We ran mBEEF on rhombohedral Al4C3 (space group R-3m, No. 166) (strained +3.38% in shear between [1-100] and [0001]) and found that its calculated band gap is 1.74 eV. When unstrained Al4C3 (R-3m) is measured, the band gap is 3.0 eV (approximate value).
We ran HSEsol+SOC on the hafnium platinum selenide Hf3PtSe8 (space group P-3m1, No. 164) (biaxially strained by +0.8% in the (0001) plane) and found that its calculated band gap is 0.68 eV.
When the magnesium zinc cadmium telluride Mg2ZnCdTe4 (space group Pm, No. 6) (biaxially strained by -2.4% in the (001) plane) is calculated with B1WC, the calculated band gap is 2.41 eV.
When intermetallic HfWCu4 (space group F-43m, No. 216) (constrained to the HfWZn4 lattice) is calculated with HSE06 hybrid DFT, the calculated band gap is 0.00 eV.
We ran HSE06 hybrid DFT on Al4 In1 P4 Sb1 (space group R3m, No. 160) and found that its calculated band gap is 0.93 eV.
We ran PBEsol+D3 on CdI2-type SiS2 (space group P-3m1) (+2.25% uniaxial strain along [11-20]) and found that its calculated band gap is 0.92 eV.
We ran GGA-PBEsol on intermetallic Nb2TaMo (space group Pmmm, No. 47) and found that its calculated band gap is 0.00 eV.
We ran DD-r²SCANH+SOC on Ag2 S4 Si1 Zn1 (space group Pc, No. 7) (biaxially strained by +3% in the (010) plane) and found that its calculated band gap is 3.21 eV. As measured, unstrained Ag2 S4 Si1 Zn1 (Pc) has an optical gap of 3.28 eV.